{"formula": "Al4B3Sb7", "sg": "Imm2, #44", "xc": "r²SCAN", "formation energy [eV per atom]": 0.1}
{"formula": "stannous oxide", "sg": "Pmn2_1, #31", "case": "under +2.25% shear between [100] and [001]", "xc": "r2SCAN+D3(BJ)", "average nearest-neighbor distance [Å]": 2.122, "distance from oxygen to the closest atom in its first coordination shell [Å]": 2.122, "longest O bond length in the first coordination shell [Å]": 2.135}
{"formula": "Ti3Ge", "sg": "Pm-3n", "xc": "DFT-LDA", "remark": "without LO-TO splitting", "top zone-centre optical mode [cm^-1]": 321}
{"formula": "Pd3Pt3Si8", "sg": "P2/m, #10", "xc": "MS-PBEl", "remark": "doubtful: it includes the strain energy of another functional's geometry", "formation energy [eV per atom]": -0.4}
{"formula": "AlO3Sn", "sg": "P-31m, #162", "xc": "SevenNet-0 (machine-learned potential)", "B0 [GPa]": 98}
{"formula": "HfO6PtSr2", "sg": "C2/m, #12", "case": "at p = 5 GPa", "xc": "SOGGA", "computed Eg^dir [eV]": 1.890}
{"formula": "MgCu2SiSe4", "sg": "I-42m", "xc": "HSE", "computed Eg^dir [eV]": 2.036, "hole effective mass (harmonic mean over directions) [m₀]": 0.445}
{"formula": "Co3Mn8Nb", "sg": "P3m1, #156", "xc": "r²SCAN", "remark": "doubtful", "magnetic moment per atom [Bohr magnetons per atom]": 1.7}
{"formula": "InGaB2P4", "sg": "P1", "xc": "PBE0", "computed E_gap [eV]": 1.7}
{"formula": "AgAl3Fe2", "sg": "P4/mmm, #123", "xc": "HSE", "computed E_gap [eV]": 0.0}
{"formula": "Al2Ga2InP5", "sg": "C222, #21", "xc": "SevenNet-l3i5 (machine-learned potential)", "longitudinal sound speed in the polycrystalline material [km s⁻¹]": 5.902, "transverse wave speed cT in a polycrystalline solid [km s⁻¹]": 3.301, "elastic Debye temperature θD [K]": 391.2}
{"formula": "As2B5N3", "sg": "Cm, #8", "xc": "SOGGA", "density of states within about 0.2 eV of the Fermi energy [states/eV per atom]": 0.056}
{"formula": "Mo2Se8TaW", "sg": "P-6m2, #187", "case": "-3% (0001) biaxial strain", "xc": "DFT-LDA", "density of states within about 0.4 eV of the Fermi energy [states/eV per atom]": 0.238}
{"formula": "C4Fe4U", "sg": "I4/m, #87", "xc": "GGA-PBEsol", "wavenumber of the lowest-lying optical phonon at the Brillouin zone centre (negative if imaginary) [cm^-1]": 113.5}
{"formula": "C2HfSi", "sg": "P6_3mc, #186", "xc": "GGA-PBEsol", "volume per atom [A^3/atom]": 13}
{"formula": "Al3CN5Ti3", "sg": "P3m1, #156", "xc": "DFT-LDA", "density of states within about 0.4 eV of the Fermi energy [states/eV per atom]": 0.186}
{"formula": "iron thioindate", "sg": "I-4, #82", "case": "-1% (110) biaxial strain", "xc": "vdW-DF2", "density of states within about 0.2 eV of the Fermi energy [states/eV per atom]": 0.519, "spin polarization near the Fermi level [%]": -99.98, "highest spin moment of any atom [Bohr magnetons]": 3.206}
{"formula": "Al2GaSb3", "sg": "P3m1, #156", "xc": "PET-OMat-S (machine-learned potential)", "formation energy [eV per atom]": -0.1}
{"formula": "AgAlCuMn", "sg": "F-43m, #216", "xc": "GGA-PBEsol", "remark": "without LO-TO splitting", "top zone-centre optical mode [cm^-1]": 255}
{"formula": "Ir3SnY3", "sg": "Cmcm, #63", "xc": "HSE", "computed E_gap [eV]": 0.0}
{"formula": "Cl3FeRb", "sg": "Pm-3m, #221", "case": "-1.5% uniaxial deformation along [001]", "xc": "r²SCAN", "remark": "doubtful: the cells may be in different spin or electronic states, so their differences needn't come from the stated change", "energy difference ΔE with respect to the unstrained lattice [meV/atom]": -18.97, "tension-positive uniaxial stress [GPa]": -1.415}
{"formula": "CuGeSr", "sg": "P6_3/mmc, #194", "xc": "WC", "computed E_gap [eV]": 0.0}
{"formula": "HgMg2S2Te", "sg": "P3m1, #156", "xc": "vdW-DF3-opt1", "formation energy [eV per atom]": -0.9}
{"formula": "C24H16S2", "sg": "P2_1/c, #14", "case": "at p = 0.5 GPa", "xc": "r2SCAN+D3(BJ)", "computed Eg^dir [eV]": 1.951}